Q: What does r²SCAN+U give for triclinic MgV3O6 (P1, no. 1)?
A: The ratio of bulk modulus to shear modulus is 1.64, the vl is 6.81 km s⁻¹, the transverse acoustic velocity is 3.95 km s⁻¹, the average sound velocity is 4.38 km s⁻¹, the Debye characteristic temperature is 583 K and the minimum lattice thermal conductivity κ_min is 1.6 W/m-K.